First-principles data

strontium–tungsten neutral-atom pair in isolation, lowest-energy state found, μ > 0 for W(δ+) polarity by scalar-relativistic r2SCAN => dipole moment (2.4 Å apart) -4.57 D, dipole moment (2.6 Å apart) -1.68 D, dipole moment (2.8 Å apart) -1.86 D
gaseous AlCCl2H3O, the monomer of Al3(OMe)3Cl6, from the crystal with space group P21/c, 4 formula units per primitive cell by rev-vdW-DF2 => dipole moment 1.75 D, lowest harmonic wavenumber 69 cm-1
gaseous HfF2Cl2 by PBE0-D3(BJ) => dipole moment 0.11 D, HOMO energy -9.83 eV, calculated HOMO-LUMO gap 8.23 eV, zero-point energy 16.8 kJ/mol, standard entropy at 298 K 364 J/(mol K), harmonic wavenumber of the strongest infrared band 394 cm-1
gaseous MoO2(N(CH3)2)Cl by ωB97X-D3(BJ) => dipole moment 4.98 D
gaseous MoOCl3 by PBE0-D3(BJ) => dipole moment 0.84 D, HOMO energy -7.22 eV, calculated HOMO-LUMO gap 2.99 eV, zero-point energy 18.0 kJ/mol, standard entropy at 298 K 374 J/(mol K), harmonic wavenumber of the strongest infrared band 435 cm-1
an isolated pair of neutral Be and Hf atoms, lowest electronic state found, positive if the Hf end is positive by scalar-relativistic r2SCAN => dipole moment (1.6 Å apart) 2.56 D, dipole moment (1.8 Å apart) 2.01 D, dipole moment (2 Å apart) 1.30 D, dipole moment (2.2 Å apart) 1.33 D
gaseous Ga(SiH3)(CH3)2 by ωB97X-D3(BJ) => dipole moment 1.22 D
gaseous AuF2, name: gold difluoride by ωB97M-V without VV10//ωB97X-D3(BJ) => dipole moment 0.02 D
gaseous In(OiPr)2, name: diisopropoxoindium by ωB97M-V without VV10//ωB97X-D3(BJ) => dipole moment 2.59 D
fluorine–selenium neutral-atom pair in isolation, lowest-energy state found, μ > 0 for Se(δ+) polarity by scalar-relativistic r2SCAN => dipole moment (0.15 Å apart) -0.03 D, dipole moment (0.2 Å apart) -0.37 D, dipole moment (0.25 Å apart) -4.55 D, dipole moment (0.3 Å apart) -3.01 D, dipole moment (0.35 Å apart) -1.77 D, dipole moment (0.4 Å apart) -0.44 D
gaseous GePhCl3 by PBE0-D3(BJ) => dipole moment 3.66 D, HOMO energy -8.01 eV, calculated HOMO-LUMO gap 6.60 eV, zero-point energy 250.6 kJ/mol, standard entropy at 298 K 442 J/(mol K), harmonic wavenumber of the strongest infrared band 434 cm-1
germanium–palladium neutral-atom pair in isolation, lowest-energy state found, μ > 0 for Pd(δ+) polarity by scalar-relativistic r2SCAN => dipole moment (1.3 Å apart) -0.83 D, dipole moment (1.4 Å apart) -1.35 D, dipole moment (1.5 Å apart) -0.99 D, dipole moment (1.6 Å apart) -0.71 D, dipole moment (1.8 Å apart) -0.35 D, dipole moment (2 Å apart) -0.28 D
zirconium–ruthenium neutral-atom pair in isolation, lowest-energy state found, μ > 0 for Ru(δ+) polarity by scalar-relativistic r2SCAN => dipole moment (0.3 Å apart) 0.93 D, dipole moment (0.35 Å apart) 3.79 D, dipole moment (0.4 Å apart) -1.72 D, dipole moment (0.45 Å apart) 0.81 D, dipole moment (0.5 Å apart) -1.39 D, dipole moment (0.6 Å apart) -3.18 D
beryllium–manganese neutral-atom pair in isolation, lowest-energy state found, μ > 0 for Mn(δ+) polarity by scalar-relativistic r2SCAN => dipole moment (0.35 Å apart) 2.21 D, dipole moment (0.4 Å apart) 2.21 D, dipole moment (0.45 Å apart) 2.24 D, dipole moment (0.5 Å apart) 2.31 D, dipole moment (0.6 Å apart) 2.49 D, dipole moment (0.7 Å apart) 2.61 D
gaseous PHEt, name: ethylhydridophosphorus by ωB97M-V without VV10//ωB97X-D3(BJ) => dipole moment 1.35 D
sodium–rubidium neutral-atom pair in isolation, lowest-energy state found, μ > 0 for Rb(δ+) polarity by scalar-relativistic r2SCAN => dipole moment (1.1 Å apart) 2.59 D, dipole moment (1.2 Å apart) 2.72 D, dipole moment (1.3 Å apart) 2.90 D, dipole moment (1.4 Å apart) 3.01 D, dipole moment (1.5 Å apart) 3.07 D, dipole moment (1.6 Å apart) 3.08 D
gaseous In(C5Me5) by PBE0-D3(BJ) => dipole moment 0.14 D, HOMO energy -5.74 eV, calculated HOMO-LUMO gap 5.17 eV, zero-point energy 580.0 kJ/mol, standard entropy at 298 K 474 J/(mol K), harmonic wavenumber of the strongest infrared band 3031 cm-1
gaseous BMe3(OH2) by PBE0-D3(BJ) => dipole moment 3.17 D, HOMO energy -7.78 eV, calculated HOMO-LUMO gap 7.02 eV, zero-point energy 366.4 kJ/mol, standard entropy at 298 K 365 J/(mol K), harmonic wavenumber of the strongest infrared band 579 cm-1
gaseous VO(C2H5)Cl2 by ωB97X-D3(BJ) => dipole moment 2.64 D
gaseous [Be(OEt)2]2 by PBE0-D3(BJ) => dipole moment 0.32 D, HOMO energy -7.30 eV, calculated HOMO-LUMO gap 7.04 eV, zero-point energy 762.0 kJ/mol, standard entropy at 298 K 584 J/(mol K), harmonic wavenumber of the strongest infrared band 1276 cm-1
gaseous Co(acac), name: (acetylacetonato)cobalt by ωB97M-V without VV10//ωB97X-D3(BJ) => dipole moment 0.77 D
gaseous Ir(NH3), name: ammineiridium by ωB97M-V without VV10//ωB97X-D3(BJ) => dipole moment 3.87 D
gaseous GaC4H12N, the monomer of Ga2(NHtBu)2H4, from the crystal with space group Pccn, 4 formula units per primitive cell by rev-vdW-DF2 => dipole moment 1.18 D
gaseous SiHI2NHNH2 by ωB97X-D3(BJ) => dipole moment 0.93 D